Zr8N7 (C2/m) was studied in r2SCAN, where its bulk modulus equals 237 GPa. ordered In0.5Al0.5F2 (Imma) was studied in r2SCAN, where its density equals 4.24 g/cm³, its energy above competing phases equals 29 meV/atom and its cohesive energy equals 4.75 eV/atom. BeZnTe2 (I-42d) (temperature: 300) was studied in r2SCAN, where its lattice thermal conductivity along c at 300 K by the Boltzmann equation in r2SCAN equals 15.12 W/(m K). Zr4PtN3 (P6_3/mmc) was studied in r2SCAN, where its energy of formation equals -1.6 eV per atom. Within r2SCAN, AlHfB4 (P6/mmm) is found to have an energy of formation of -0.5 eV per atom. KOF (I4mm) was studied in r²SCAN+rVV10, where its shear modulus equals 13 GPa and its Young's modulus equals 34 GPa. TlAg2Ga3Al4Se12 (P21) was studied in r2SCAN, where its density equals 4.87 g/cm³, its energy above competing phases equals 7 meV/atom and its cohesive energy equals 3.56 eV/atom. Ga4Pt2Li (R-3m) was studied in r2SCAN, where its energy of formation equals -0.7 eV per atom. Within r2SCAN, Bi6PbS4 (R-3m) is found to have a mean absorption of a small sphere in water from 400 to 700 nm of 6.2 μm² per μm³. Sn2Be2As3P (C2) was studied in r2SCAN, where its density equals 4.91 g/cm³, its energy above competing phases equals 3 meV/atom and its cohesive energy equals 3.52 eV/atom. Within r²SCAN+rVV10, Hf3CaS6 (C2/m) is found to have a contrast of the reflectance between polarisations at 633 nm of 15 points, a mean ε2 of the transitions between bands from 800 to 2500 nm of 0.1, a mean absorption of a small sphere in water from 700 to 1350 nm of 21.4 μm² per μm³ and a mean absorption of a small sphere in water from 400 to 700 nm of 3.4 μm² per μm³. Ti2YO5 (Pmn2_1) was studied in r²SCAN+U, where its energy of formation equals -3.4 eV per atom.